{"formula": "Ag₂IrBr₆", "sg": "R-3", "xc": "BEEF-vdW", "enthalpy of formation [eV/atom]": -0.5}
{"formula": "Ir₃Au", "sg": "I4/mmm", "xc": "PET-OMat-S (machine-learned potential)", "enthalpy of formation [eV/atom]": 0.3}
{"formula": "ordered Mg₀.₅Zn₀.₅TiPt₂", "sg": "R-3m", "xc": "PBEsol", "enthalpy of formation [eV/atom]": -0.8}
{"formula": "Hf₂FeCo₃", "sg": "P6₃/mmc", "xc": "HSE06", "remark": "doubtful: it includes the strain energy of another functional's geometry", "enthalpy of formation [eV/atom]": -0.2}
{"formula": "Ti4Al2Sn5Ge", "sg": "Cm", "xc": "LAK", "remark": "doubtful: it includes the strain energy of another functional's geometry", "enthalpy of formation [eV/atom]": -0.1}
{"formula": "NbNi₂Al₅", "sg": "I4/mmm", "xc": "PBEsol", "enthalpy of formation [eV/atom]": -0.5}
{"formula": "Fe₃Au₅", "sg": "Cmmm", "xc": "PBEsol", "enthalpy of formation [eV/atom]": 0.2}
{"formula": "Mo₂Co₅NiAl₄", "sg": "I4/mmm", "xc": "HSE06", "enthalpy of formation [eV/atom]": -0.2}